DFT results

formula	space group	functional	result
RhSCl	P-3m1	vdW-DF-cx	mass density 5.14 g/cm³; E_hull (compound itself excluded from the hull) -7 meV per atom
ScSe	P63/mmc, hexagonal	DFT-r2SCAN	mass density 5.04 g/cm³; E_hull (compound itself excluded from the hull) -49 meV per atom; Fermi-level density of states 0.44 per eV per atom
Mn2WSi	Fm-3m, cubic	DFT-PBEsol	mass density 11.34 g/cm³; E_hull (compound itself excluded from the hull) -1 meV per atom; Fermi-level density of states 0.34 per eV per atom
InGaMoO6	P321, trigonal	DFT-r2SCAN	mass density 6.19 g/cm³; E_hull (compound itself excluded from the hull) 66 meV per atom; cohesive energy Ec 5.05 eV atom⁻¹